Q: What does sX-LDA give for nickel incorporated on the tellurium sublattice (3-fold site) in beta-As₂Te₃ (1 in 21)?
A: The computed E_LUMO − E_HOMO is 0.190 eV.

Q: What does DFT-HSE06 give for Ba₅AuAg₄ in P4/mmm?
A: The computed electronic band gap is 0.0 eV.

Q: What does r2SCAN+D3(BJ)-ATM give for a neutral selenium antisite on the sulfur site (site 3 of 4) in W₃VS₄Se₄ in P3m1 (36-atom cell, from the pure elements)?
A: The E_form is 0.5 eV.

Task: estimate the DFT-r2SCAN result for a neutral tin-site vacancy in BaMg₆Sn₂ in P4/mmm (36-atom cell).
Answer: average outward movement of the atoms coordinating the defect site -0.048 angstrom and maximum host-atom displacement 0.153 angstrom

Q: What does DFT-PBEsol give for a neutral hydrogen-site vacancy (12-fold site) in hexagonal GdH₃ in P3̄c1 (24-atom cell)?
A: The near-Fermi-level density of states (DOS, window half-width ≈ 0.4 eV) is 0.200 states/eV per atom, the total spin magnetic moment of the cell is 42.8 μ_B and the highest spin magnetic moment among all atomic sites is 6.872 μ_B.

Task: estimate the PET-OMat-S (machine-learned potential) result for InAlBP3 in Pmn21.
Answer: bulk elastic modulus 86 GPa

Task: estimate the SCAN result for Mn3Al3SiGe2 in Fmm2 (remark: doubtful: it includes the strain energy of another functional's geometry).
Answer: formation enthalpy -0.2 eV atom⁻¹

Q: What does BEEF-vdW give for CrIrAl₂ in Fm3̄m (remark: doubtful: it includes the strain energy of another functional's geometry)?
A: The formation enthalpy is -0.6 eV atom⁻¹.

Q: What does DFT-HSE06 give for UPb₂ (100) in Cmmm (6.7 Å film)?
A: The net spin moment is 0.6 μ_B/atom.

Q: What does PET-MAD-S 1.6 (machine-learned potential) give for In₅P₂As₃ (100) in C2 (4.7 Å film)?
A: The surface energy per unit area is 1.0 J/m^2.

Q: What does rVV10 give for a nanosheet of KOsOBr₄ in C2/m (1 layer) (remark: doubtful)?
A: The net spin moment is 0.0 μ_B/atom.

Q: What does r2SCAN+D3(BJ)+SOC give for a neutral zinc antisite on the titanium site in HfTiZnGa in I4̄m2 (32-atom cell)?
A: The near-Fermi-level density of states (DOS, window half-width ≈ 0.4 eV) is 0.643 states/eV per atom.

Task: estimate the DFT-r2SCAN result for a neutral Pd vacancy (site 1 of 2) in Ba8Pt2Pd3 in C2/m (26-atom cell).
Answer: near-Fermi-level density of states (DOS, window half-width ≈ 0.4 eV) 0.575 states/eV per atom

Q: What does DFT-r2SCAN give for S substituting for N (site 2 of 5) in Ga2Al4N5As in Cm (1 in 10)?
A: The near-Fermi-level density of states (DOS, window half-width ≈ 0.4 eV) is 0.116 states/eV per atom.

Q: What does DFT-PBEsol give for a (001) slab of YCoAl₂ (about 14 Å thick, with Ge for the outermost Al)?
A: The work function φ is 4.3 eV.

Q: What does DFT (LDA) give for KZrSe₂F (010) in P2₁/m (3.8 Å film)?
A: The electron affinity (EA) is 4.2 eV.

Task: estimate the DFT-HSE06 result for platinum incorporated on the gold sublattice in YAuAl in Pnma (1 in 8).
Answer: near-Fermi-level density of states (DOS, window half-width ≈ 0.4 eV) 0.427 states/eV per atom

Q: What does r2SCAN+rVV10 give for the (100) surface of BaNiSi in P4/nmm (10.0 Å film) (remark: doubtful: it includes the strain energy of another functional's geometry)?
A: The surface energy per unit area is 0.9 J/m^2.

Q: What does PBEsol+SOC give for cadmium incorporated on the bismuth sublattice (site 1 of 2) in SrBi₂O₄ in C2/m (1 in 8)?
A: The total spin magnetic moment of the cell is 0.997 μ_B, the highest spin magnetic moment among all atomic sites is 0.408 μ_B and the maximum absolute m_orb over all atomic sites is 0.002 μ_B.

Task: estimate the mBEEF result for Hf₂TiRh₂NiAl₃ in Amm2.
Answer: near-Fermi-level density of states (DOS, window half-width ≈ 0.4 eV) 0.486 states/eV per atom

Q: What does PET-OMAD-S (machine-learned potential) give for Ba₃Zn₂Sn₃Pb in Cm?
A: The bulk elastic modulus is 34 GPa.

Q: What does MACE-MPA-0 (machine-learned potential) give for Fe₄CoPt₂Ni in P4mm?
A: The lowest optical-branch frequency at the BZ center (negative for an imaginary mode) is 61.04 1/cm.

Q: What does DFT-r2SCAN give for a neutral Al-on-Ru antisite (next to 6 Al and 3 U) in URuAl in P-62m (27-atom cell, from the pure elements) (remark: doubtful: it includes the strain energy of another functional's geometry)?
A: The E_form is 1.0 eV.

Q: What does DFT-r2SCAN give for Nb₄Co₃Rh in Fmm2?
A: The average distance from Co to its 12 nearest neighbors is 2.727 angstrom.

Q: What does BLYP give for tin incorporated on the arsenic sublattice (site 1 of 4) in In₅AlN₂As₄ in P3m1 (1 in 12)?
A: The near-Fermi-level density of states (DOS, window half-width ≈ 0.4 eV) is 0.141 states/eV per atom.

Task: estimate the DFT (LDA) result for MnP-type VS (remark: doubtful: it includes the strain energy of another functional's geometry).
Answer: formation enthalpy -1.1 eV atom⁻¹
When VS (phase not stated) is measured, the formation enthalpy is -45 kcal/mol (298 K).

Task: estimate the r2SCAN+D4 result for a nanosheet of SbSe₂ in C2/m (2 layers).
Answer: electron affinity (EA) 3.9 eV

Task: estimate the DFT-r2SCAN result for La₂RhPdGe₄ in Amm2.
Answer: formation enthalpy -0.9 eV atom⁻¹

Task: estimate the DFT-PBEsol result for Nb substituting for Sn in MgGa2SnN4 in I-42m (1 in 4) (remark: doubtful).
Answer: total spin magnetic moment of the cell 0.183 μ_B and highest spin magnetic moment among all atomic sites 0.112 μ_B

Task: estimate the DFT-PBEsol result for Co₄NiAl₃ (112̄0) in R3m (3.9 Å film).
Answer: net spin moment 0.8 μ_B/atom

Task: estimate the r2SCAN+D3(BJ) result for a nanosheet of SnSSe in C2/c (2 layers).
Answer: reciprocal of the direction-averaged inverse hole effective mass 0.503 mₑ

Q: What does BEEF-vdW give for zinc incorporated on the germanium sublattice in Ni₂ZrGe₂ in I4/mmm (1 in 10)?
A: The near-Fermi-level density of states (DOS, window half-width ≈ 0.4 eV) is 0.697 states/eV per atom.